Computed values

Crystal & Case & Theory & Remark & Reaction energy per added molecule (on going from 3.63 to 4.15 per nm², negative if favourable) [eV] & Reaction energy per added molecule (on going from 4.15 to 4.84 per nm², negative if favourable) [eV] \\
\hline
pristine (111) facet of Al & ordered monolayer of the alcohol C12H26O (R-OH → RO* + ½ H2, R = dodecyl) & BEEF-vdW on rev-vdW-DF2 geometries & not checked against measurements; a thicker slab binds a little more weakly; a small difference, which magnifies errors & -2.5 & 0.3 \\